## o-HfO2 (space group Pca21), (Mg_Hf–Mg_Hf) defect complex
HSE06 results
remark: Mg_Hf–Mg_Hf(-4) may not be converged; shallow levels aren't counted
lowest stable charge state: -4 e